DFT results

When 2-atom Co cluster on H-covered Ge(100)-(2×1), each dimer atom bearing one H (lowest form found, including any reaction with the surface) is calculated with r2SCAN+rVV10 (remark: this method missed its lab check; it reacts with the surface, and a lower structure may well be missing; the reference is hcp Co, though this method puts fcc lower), the energy per atom relative to the bulk metal is 1.71 eV.
We ran rev-vdW-DF2 on a 4-atom Zn nanocluster on the (101) face of α-cristobalite SiO2 carrying 2.4 Me3SiO groups/nm² and 2.4 OH groups/nm² (lowest form found, unreacted with the surface) (remark: the same calculation in r2SCAN+rVV10 missed its lab check) and found that its energy per atom relative to the bulk metal is 0.86 eV, its binding energy per atom against free atoms (positive if bound) is 0.24 eV and its energy to split into adsorbed clusters of 2 and 2 atoms is 0.44 eV.
When a 2-atom Zn cluster on bare C54-TiSi2(001) (lowest form found, including any reaction with the surface) is calculated with RPBE (remark: the same calculation in r2SCAN+rVV10 missed its lab check; it reacts with the surface, and a lower structure may well be missing; the thin slab distorts; the surface is metastable, as it has a lower form), the energy per atom relative to the bulk metal is 0.33 eV and the binding energy per atom against free atoms (positive if bound) is 0.41 eV.
We ran r2SCAN+rVV10 on a 4-atom Mg cluster on the bare InP(110) surface (lowest form found, unreacted with the surface) (remark: this method missed its lab check; a much lower form may have been missed; rests on an intact structure that is metastable against reacting with the surface; the flat form isn't level) and found that its energy per atom relative to the bulk metal is 0.19 eV, its binding energy per atom against free atoms (positive if bound) is 1.63 eV and its energy to split into adsorbed clusters of 2 and 2 atoms is 0.22 eV.
When a 6-atom Fe cluster on the bare GaN(10-10) surface (lowest form found, unreacted with the surface) is calculated with rev-vdW-DF2 (remark: the same calculation in r2SCAN+rVV10 missed its lab check; a larger cell may hold a lower, longer shape; the flat form isn't level), the energy per atom relative to the bulk metal is 1.33 eV, the binding energy per atom against free atoms (positive if bound) is 3.71 eV and the energy to split into adsorbed clusters of 3 and 3 atoms is 1.31 eV.
We ran RPBE on Pd_5 cluster adsorbed on Ti(0001) (lowest form found, unreacted with the surface) (remark: the same calculation in r2SCAN+rVV10 missed its lab check; a larger cell may hold a lower, longer shape; the slab's magnetism may be an artefact; this method wrongly makes the bulk metal magnetic) and found that its energy per atom relative to the bulk metal is -1.19 eV.
We ran GGA-PBEsol on a 2-atom Nb cluster on Si(111), with one CH3 on each top Si atom (lowest form found, unreacted with the surface) (remark: the same calculation in r2SCAN+rVV10 missed its lab check; rests on an intact structure that is metastable against reacting with the surface) and found that its energy per atom relative to the bulk metal is 4.76 eV.
When a supported Pd cluster (5 atoms) on clean TiO2(110) in the rutile structure (lowest form found, unreacted with the surface) is calculated with r2SCAN+rVV10 (remark: this method missed its lab check; this method wrongly makes the bulk metal magnetic; depends on the slab's thickness), the energy per atom relative to the bulk metal is 1.40 eV.
We ran GGA-PBEsol on Nb_4 cluster on the clean m-HfO2(-111) surface (lowest form found, unreacted with the surface) (remark: the same calculation in r2SCAN+rVV10 missed its lab check) and found that its energy per atom relative to the bulk metal is 2.14 eV and its energy to split into adsorbed clusters of 2 and 2 atoms is 3.33 eV.
When a supported Zn_5 cluster on 1L SnS2 (1T polytype) (lowest form found, unreacted with the surface) is calculated with r2SCAN+rVV10 (remark: this method missed its lab check; rests on an intact structure that is metastable against reacting with the surface), the energy per atom relative to the bulk metal is 0.85 eV, the binding energy per atom against free atoms (positive if bound) is 0.83 eV and the energy to split into adsorbed clusters of 3 and 2 atoms is 0.10 eV.
When a cluster of 2 Re atoms on a MoTe2 monolayer (lowest form found, unreacted with the surface) is calculated with r2SCAN+rVV10 (remark: this method missed its lab check; rests on an intact structure that is metastable against reacting with the surface), the energy per atom relative to the bulk metal is 5.11 eV and the binding energy per atom against free atoms (positive if bound) is 2.85 eV.
We ran r2SCAN+rVV10 on a 6-atom W cluster on bare monoclinic WO3(001) (lowest form found, unreacted with the surface) (remark: this method missed its lab check; rests on an intact structure that is metastable against reacting with the surface) and found that its energy per atom relative to the bulk metal is 2.25 eV, its binding energy per atom against free atoms (positive if bound) is 6.10 eV and its energy to split into adsorbed clusters of 3 and 3 atoms is 0.63 eV.
When Co_5 cluster on the clean m-ZrO2(-111) surface (lowest form found, unreacted with the surface) is calculated with r2SCAN+rVV10 (remark: this method missed its lab check; the reference is hcp Co, though this method puts fcc lower), the energy per atom relative to the bulk metal is 1.71 eV.
We ran r2SCAN+rVV10 on Mg_2 cluster adsorbed on Ru(0001) (lowest form found, unreacted with the surface) (remark: this method missed its lab check) and found that its energy per atom relative to the bulk metal is -0.83 eV and its binding energy per atom against free atoms (positive if bound) is 2.65 eV.